Calculated properties

Be2MgTe3 (space group Cc, #9) by r²SCAN → formation energy -0.62 eV/atom
Ca3Ga2P4 (space group C2/c) by DFT-LDA (remark: doubtful: it includes the strain energy of another functional's geometry) → formation energy -0.91 eV/atom
AgCuMgGeO4 (space group I-4, #82) by DFT-LDA → formation energy -1.56 eV/atom
HfTiNi2 (space group P21/m) by r2SCAN+rVV10 → formation energy -0.45 eV/atom
GaIn3AlPt (space group I212121, #24) by GGA-PBEsol → formation energy -0.26 eV/atom
SnIn2MgO6 (space group R3, #146) by rSCAN (remark: doubtful: it includes the strain energy of another functional's geometry) → formation energy -2.08 eV/atom
Ca2AgCu2 (space group C2/c) by r2SCAN+rVV10 → formation energy -0.13 eV/atom
Sn4Cu4AuPd3 (space group I4mm, #107) by DFT-LDA (remark: doubtful: it includes the strain energy of another functional's geometry) → formation energy -0.20 eV/atom
In4Sr3BaP4 (space group I4mm, #107) by HSE → formation energy -0.77 eV/atom
Nb2W5C2N5 (space group P-6m2) by GGA-PBEsol → formation energy -0.65 eV/atom
CaHf4Zn5 (space group P4/mmm) by r2SCAN+SOC (remark: doubtful: it includes the strain energy of another functional's geometry) → formation energy -0.21 eV/atom
Zr5Sc4 (space group I4/mmm, #139) by mBEEF (remark: doubtful: it includes the strain energy of another functional's geometry) → formation energy 0.03 eV/atom
BaMoFeP2 (space group I-4m2) by SevenNet-l3i5 (machine-learned potential) → formation energy -0.71 eV/atom
Cd4AtCl7 (space group P1) by GGA-PBEsol → formation energy -1.00 eV/atom
InAg4Au (space group C2/m, #12) by r2SCAN+SOC (remark: doubtful: it includes the strain energy of another functional's geometry) → formation energy -0.07 eV/atom
ZnY6Se5 (space group C2/m, #12) by DFT-LDA (remark: doubtful: it includes the strain energy of another functional's geometry) → formation energy -1.67 eV/atom